Calculated properties

According to HSE06 on r2SCAN geometries, an O atom (bonded to 1 Ga and 2 Zn; 3.16 Å from the defect) at an O vacancy (charge 0; the missing O was bonded to 1 Ga and 3 Zn; nearest metals Ga at 1.5 Å, Zn at 1.5 Å, Zn at 2.6 Å, Zn at 2.7 Å and Ga at 3.6 Å) in InGaZnO$_{4}$ in the amorphous phase (remark: such values missed their lab check; a learned potential made the glass) has a ¹⁷O quadrupolar coupling constant C_Q of 5.09 MHz.
According to r2SCAN+rVV10, the band of the antisymmetric deformation of CH3 bonded to N (mixed with the antisymmetric deformation of CH3 bonded to C; scissor of CH2 bonded to C and N; 6 modes per cell) at the reacting site after the step O-H* + Hf(NEtMe)4 → O-Hf(NEtMe)3* + HNEtMe on amorphous SiO$_{2}$ with 4.1 OH/nm² (A$_{cell}$ = 1.5 nm²) (remark: one small patch, and a learned potential made the glass; the product may have lower forms) has a fraction of the band's vibrational character from the assigned motion of 69 %.